With HSE06, we obtain for monoclinic BaSrPtO3 (No. 12) a m_h* (harmonic average over directions) of 1.609 m0.

With TASK, we obtain for Ba2AgCuSb2 (P-6m2) a m_h* (harmonic average over directions) of 0.125 m0.

With PBEsol, we obtain for orthorhombic BaSn3Te4 (No. 65) (remark: doubtful: the gap is so narrow that the bands may be inverted) a m_h* (harmonic average over directions) of 0.059 m0.

With mBJ, we obtain for tetragonal CuAgHgSiTe4 (No. 82) a m_h* (harmonic average over directions) of 0.221 m0.